Computed values

crystal  space group  case  method  remark  result
gallium(III) nitride (GaN)  -  (C_{N} + V_{N}) complex  r²SCAN  -  transition level ε(2+/0) measured from the VBM 0.33 eV
MgZn₂Se₃  Cc  Li_{Mg} center  DD-RSH-CAM  further charges may be stable  transition level ε(+/-) measured from the VBM 0.51 eV; transition level ε(+/-) measured down from the CBM 3.01 eV
brannerite-type cadmium metavanadate  C2/m  Hᵢ center  r²SCAN with HSE06 band edges  -  transition level ε(+/0) measured from the VBM 2.44 eV; transition level ε(+/0) measured down from the CBM 1.25 eV
La₃Cu₃Sb₄  I-43d  Zr_{La} center  r²SCAN with HSE06 band edges  -  transition level ε(+/0) measured from the VBM 0.53 eV; transition level ε(+/0) measured down from the CBM 0.01 eV